r2SCAN+rVV10 run on Mo(110)-(2×1) with 0.5 ML of O in threefold hollow sites, surface Mo atom (bonded to O and 10 Mo, and to C of the adsorbate; 1.1 Å below the adsorbate-free surface's top heavy atom; one of 2 alike) beside reacted GaMe3 (split into C2H6Ga (on O) and CH3 (on Mo)), coverage 0.89 per nm² (remark: other products may be lower) finished: bond length Mo-O = 2.08 Å, shortest bond length Mo-Mo = 2.61 Å, longest bond length Mo-Mo = 3.21 Å, bond length Mo-C (to the adsorbate) = 2.28 Å
transition-state theory on rev-vdW-DF2//r2SCAN+rVV10 (no better than guessing on published processes) run on bare Ru(0001) versus amorphous Si3N4 with 4.3 NH2 and 4.3 NH per nm², initial uptake of bis(2,4-dimethylpentadienyl)ruthenium after the inhibitor acetic acid (100 Pa; a full layer wherever it stays), precursor at 10 Pa (remark: this method missed its lab check on sticking probabilities; first steps on ideal surfaces, not a film's selectivity; one patch of a glass that a learned potential made; the slab has a lower form; this approach missed its lab check on selectivity; uptake on Ru(0001) is rough; uptake on Si3N4 is rough) finished: log10 of the uptake rate on Ru(0001) over that on Si3N4 (150 °C) = -14.8, log10 of the uptake rate on Ru(0001) over that on Si3N4 (250 °C) = -12.1, log10 of the uptake rate on Ru(0001) over that on Si3N4 (350 °C) = -10.2
PBEsol + transition-state theory with r2SCAN vibrations run on TiSi [Pnma], 0.2 at.% excess Ti (remark: the same calculation in r2SCAN missed its lab check on diffusion in compounds; leaves out a mechanism that could be faster; a lower path may exist) finished: Arrhenius activation energy at 300 °C of the net-transport (not tracer) diffusivity of Si (along a) = 2.93 eV, log10 of the net-transport (not tracer) diffusivity of Si in cm²/s at 100 °C (along a) = -43.3, log10 of the net-transport (not tracer) diffusivity of Si in cm²/s at 300 °C (along a) = -29.4, log10 of the net-transport (not tracer) diffusivity of Si in cm²/s at 400 °C (along a) = -25.6
LAK run on B20-type rhodium germanide, r2SCAN structure finished: mean Fermi velocity = 3.57 ×10⁵ m/s
ωB97X-D3(BJ) run on gaseous TiHCl2⁺, singlet, cation of: dichlorohydridotitanium (remark: a ground state's spin is unsure) finished: Ti-H distance = 1.625 Å, Ti-Cl distance (center to ligand) = 2.085 Å, Cl-Ti-Cl angle = 112 degrees, Cl-Ti-H angle = 97 degrees
r2SCAN run on amorphous In-Ga-Zn oxide (In:Ga:Zn = 5:1:3), 40 In atoms, defect-free, quenched sample 3 (remark: not checked against measurements; a learned potential made the glass) finished: mean initial-state In 1s binding-energy shift (of the 21 bonded to 5 O, relative to the mean of all) = 0.00 eV, mean initial-state In 1s binding-energy shift (of the 18 bonded to 6 O, relative to the mean of all) = -0.01 eV
r2SCAN+rVV10 run on AlN(10-10), with one OH on each top Al and one H on each top N, after adsorbing 1.1 HF per nm², 0.93 nm² cell (remark: a rebuilt layer, which a real surface needn't reach; from a provisional projection; the starting surface has a lower form) finished: mean F-Al ICOHP (added F bonded to 1 Al) = -7.03 eV, mean F-Al bond order ICOBI (added F bonded to 1 Al) = 0.54
CCSD(T)//PBE0-D3(BJ) run on gas-phase reaction Sn(tBu)(NMe2)3 + HF → Sn(tBu)F(NMe2)2 + HNMe2 (remark: not checked against measurements; the reactants first form a complex; the barrier from the reactants' complex may be much higher) finished: activation enthalpy at 298 K (one step, from separated reactants) = -56.2 kJ/mol
r2SCAN on r2SCAN+rVV10 geometries run on clean Si(100)-p(2×2) with buckled dimers, intact adsorbed benzotriazole, coverage 0.85 per nm² finished: shift of the vacuum level by the adsorbate (relative to the adsorbate-free surface) = -1.57 eV
PBEsol on rescaled r2SCAN geometries run on TiSi2 [Fddd], free-standing 1.24 nm thick (010) film, with a the shortest axis and c the longest, 18 atomic layers, both faces Si-terminated and cut 0.72 Å above the next Ti layer finished: density of states at the Fermi level = 0.482 states/(eV atom)
harmonic transition-state theory on RPBE//rev-vdW-DF2 run on dissociation of adsorbed N2 into 2 N adatoms on the Si-terminated TaSi2(10-12) surface (remark: the surface itself rearranges) finished: log10 of the backward rate constant in s⁻¹ (300 °C, per site at unit coverages) = -14.0
transition-state theory on rev-vdW-DF2//r2SCAN+rVV10 run on methylated amorphous SiO2 with 2.8 × 10¹⁴ Si-CH3/cm² and 1.4 × 10¹⁴ OH/cm² (SiOCH model), acetylacetone (enol) adsorbed, 1.45 nm² cell (remark: not checked against measurements; one patch of a glass that a learned potential made; the slab may have a lower form) finished: Arrhenius activation energy of molecular desorption (250 °C) = 0.68 eV, log10 of the rate constant of molecular desorption in s⁻¹ (150 °C) = 9.4, log10 of the rate constant of molecular desorption in s⁻¹ (250 °C) = 11.0, log10 of the rate constant of molecular desorption in s⁻¹ (350 °C) = 12.0, log10 of the rate constant of molecular desorption in s⁻¹ (450 °C) = 12.8
ωB97X-D3(BJ) run on gaseous TiOBr2, name: dibromooxotitanium finished: Hirshfeld charge on the Ti atom = 0.66 e, Hirshfeld charge on the O atom = -0.34 e, Hirshfeld charge on each Br atom = -0.16 e
r2SCAN+rVV10 run on (Lu,Nb)-codoped Hf0.5Zr0.5O2 in the non-polar Pbcn phase, with Lu on 12.5% and Nb on 12.5% of cation sites, stress-free, one quasi-random Hf12Zr12Lu4Nb4O64 cell finished: effective coordination number of Nb = 5.5, mean bond length of Nb = 1.976 Å, effective coordination number of O = 2.8, mean bond length of O = 2.077 Å
r2SCAN+rVV10 run on AlCl3 adsorbed on GaN(0001), with three F for every four top Ga atoms, coverage 0.95 per nm², intact (remark: partly dissociated, with a bond stretched by over 18%; the slab has an unscreened polarization field; at best metastable, as a reacted form is lower in r2SCAN+rVV10; a bond of the surface opens) finished: net Bader charge on the adsorbate = 0.44 e, vacuum level shift on adsorption = -0.30 eV
HSE06 run on an O vacancy in amorphous In-Ga-Zn oxide (In:Ga:Zn = 10:1:1), Fermi level at the conduction band minimum, against ½O2 (remark: a learned potential made the glass; not checked against measurements) finished: standard deviation over samples of the lowest formation energy plus long-range migration barrier (charge +2) = 0.21 eV
LAK on r2SCAN geometries run on amorphous In-Ga-Zn oxide (In:Ga:Zn = 2:1:1), In atom (bonded to 5 O; 3.70 Å from the defect) at an O vacancy holding two H (charge 0; as two H on metals; the missing O was bonded to 1 In, 1 Ga and 2 Zn; nearest metals In at 1.9 Å, Ga at 2.0 Å, Zn at 2.1 Å, Zn at 2.2 Å and Zn at 3.6 Å) (remark: such values missed their lab check, which had only other elements; a learned potential made the glass) finished: quadrupole coupling C_Q of ¹¹⁵In = -249 MHz
r2SCAN-D4//ωB97X-D3(BJ) run on gas-phase dissociation AlMe3(C2H4) → AlMe2(C2H4) + CH3 (remark: not checked against measurements) finished: bond dissociation energy at 0 K = 2.32 eV
harmonic transition-state theory on rev-vdW-DF2 run on Rh(C2H5)Cl2* → Rh(C2H4)Cl2* + H* on Rh(111) (remark: this method missed its lab check on barriers) finished: log10 of the forward rate constant in s⁻¹ (200 °C) = 8.2, log10 of the forward rate constant in s⁻¹ (300 °C) = 9.0, log10 of the forward rate constant in s⁻¹ (400 °C) = 9.6, log10 of the backward rate constant in s⁻¹ (300 °C, per site at unit coverages) = 5.1
DD-r2SCAN run on hexagonal lanthana [P-3m1], lanthanum-site zinc, net spin 1 μB at charge -2 and 0 μB at charge -3 (remark: one charge is never the lowest (negative U); the host also self-traps holes; such values missed their lab check) finished: vertical emission energy if radiative (hole capture at charge -3) = 3.36 eV
HISS run on alpha-aluminum oxide [R-3c], aluminum-site iron, net spin 4 μB at charge +1 and 5 μB at charge 0, in a metastable form at charge +1 (remark: such barriers missed their lab check, and real ones can be far lower) finished: classical capture barrier from the configuration-coordinate curves (hole capture at charge 0) = 0.00 eV, Marcus capture barrier (hole capture at charge 0) = 0.01 eV
harmonic transition-state theory on optB88-vdW//rev-vdW-DF2 run on reaction OH* → H* + O* on Si-terminated tetragonal MoSi2(112) precovered with 14.5 O per nm², 1.24 nm² cell (remark: the same calculation in rev-vdW-DF2 missed its lab check on clean surfaces' barriers; the surface itself rearranges; the layer rearranges into a lower form than its reference; the layer has a lower arrangement that the search missed; counts from the reactant's rearranged layer; the top may be too high, as its layer is in a higher form than the reactant's; may include a further rebuilding of the surface) finished: log10 of the forward rate constant in s⁻¹ (200 °C) = 0.4, log10 of the forward rate constant in s⁻¹ (300 °C) = 2.5, log10 of the forward rate constant in s⁻¹ (400 °C) = 4.0
CCSD(T)//ωB97X-D3(BJ) run on gas-phase electron-impact dissociative ionization e + PtBr(CO) → Pt(CO)⁺ + Br + 2e (remark: not checked against measurements) finished: thermochemical threshold energy at 0 K = 11.78 eV
ωB97M-V/SMD//B3LYP-D4 run on hydrolytic scission of the Si–N linkage of SiF3-N(SiH3)2, a molecular model of silicon nitride, facilitated by F⁻ in aqueous medium, 3 further explicit waters, etchant at 1 mol/L, associative path (remark: this method missed its lab check; ωB97M-V's Si-N barriers are far below those from measured etch rates) finished: gas-phase electronic part of the Gibbs energy barrier at 25 °C = 43.2 kJ/mol, continuum solvation part of the Gibbs energy barrier at 25 °C = 35.4 kJ/mol, zero-point part of the Gibbs energy barrier at 25 °C = -11.9 kJ/mol, thermal enthalpy part of the Gibbs energy barrier at 25 °C = -2.5 kJ/mol, entropic (-TΔS) part of the Gibbs energy barrier at 25 °C = 3.6 kJ/mol
LAK ΔSCF on r2SCAN geometries run on amorphous 3:1:1 indium-gallium-zinc oxide, O atom (neighbours Ga at 1.80 Å (which has 4 O), Zn at 1.94 Å (4 O), In at 2.12 Å (5 O); 2.45 Å from the defect) at interstitial H (charge -1; as H on metal; nearest metals Ga at 1.6 Å, Ga at 2.1 Å, Ga at 3.1 Å, In at 3.2 Å and In at 3.2 Å) (remark: not checked against measurements; a learned potential made the glass; usually not the lowest form at this charge; without the cell's charged background, about 0.2 eV higher per unit of positive charge) finished: core-level O 1s binding-energy shift (relative to its element's mean in the defect-free film) = -0.50 eV
HSE06 (partly with r2SCAN force constants) + T-matrix and Boltzmann transport run on cubic indium(III) oxide, indium-site erbium, C2-symmetric In site, neutral (remark: the same calculation in r2SCAN missed its lab check) finished: lattice thermal conductivity at 300 K (1e17 defects/cm³) = 12.8 W/(m K), lattice thermal conductivity at 300 K (1e18 defects/cm³) = 12.8 W/(m K), lattice thermal conductivity at 300 K (1e19 defects/cm³) = 12.7 W/(m K), lattice thermal conductivity at 300 K (1e20 defects/cm³) = 12.2 W/(m K), lattice thermal conductivity at 300 K (1e21 defects/cm³) = 9.97 W/(m K)
PBEsol on HSE06 geometries run on InGaZnO4 [P2/m], Mg on Zn's site next to Zn on Ga's site, Ga and Zn ordered in rows, charge 0, spin 1/2, about C1 symmetry, nucleus: In with 6 O at 2.16 to 2.21 Å, 4.61 Å from the atom with the most spin finished: quadrupole coupling eQVzz/h of ¹¹⁵In = 141 MHz, net spin on the atom (in its Voronoi cell) = 0.000 electrons
transition-state theory on rev-vdW-DF2//r2SCAN+rVV10 run on clean Ru(0001), reaction Ru(dmbd)(CO)3 → Ru(dmbd)(CO)2* + CO* (Ru(dmbd)(CO)3 = tricarbonyl(2,3-dimethylbutadiene)ruthenium) at a full inhibitor layer of butanal (bound by butanal → C4H7O* + ½ H2; 3.8 per nm²), 1.57 nm² cell, gas at 10 Pa (remark: not checked against measurements; an unconfirmed saddle; the inhibitors move aside, over an unknown barrier; the product can fall back, so it assumes a further step that takes 1 s; the top may be a constrained point on the way into the layer; with estimated vibrations) finished: log10 of the net rate per site in s⁻¹, ignoring competing reactions (150 °C) = -13.8, log10 of the net rate per site in s⁻¹, ignoring competing reactions (250 °C) = -11.7, log10 of the net rate per site in s⁻¹, ignoring competing reactions (350 °C) = -11.1
ωB97M-V/C-PCM//B3LYP-D4 run on oxidative attack of HO2⁻ on the Si–Si bond of the Si(OH)3–SiH3 cluster model of Si in water, 6 further explicit waters, etchant at 1 mol/L, multistep oxidation (remark: this method missed its lab check) finished: Gibbs energy barrier at 25 °C (largest rise from the reactants or any minimum reached first) = 42.0 kJ/mol, log10 of the Eyring rate per bond in s⁻¹ (25 °C, 1 mol/L of etchant) = 5.4
ωB97M-V//ωB97X-D3(BJ) run on electron-induced loss of a singly charged chlorine cation from gas-phase SiF2Cl2 leaving neutral SiF2Cl and 2 free electrons (remark: not checked against measurements) finished: thermochemical threshold energy at 0 K = 17.98 eV
ωB97X-D3(BJ) run on gaseous SiHMeCl2⁻, doublet, anion of: dichloro(methyl)silane (remark: the ion is at best metastable) finished: Hirshfeld charge on the Si atom = 0.10 e, Hirshfeld charge on the lone H on the central Si = -0.11 e, Hirshfeld charge on the methyl ligand = -0.20 e, Hirshfeld charge on each Cl atom = -0.40 e, Hirshfeld spin population on the Si atom = 0.62, Hirshfeld spin population on the lone H on the central Si = 0.03
LDA run on zirconium-doped wurtzite AlN (6.25% of the cation sites) with 2.08% compensating cation vacancies, (0001) film at -3% biaxial strain, one quasi-random Al44Zr3N48 cell (remark: the same calculation in r2SCAN+rVV10 missed its lab check) finished: electromechanical coupling kt² = 12.0 %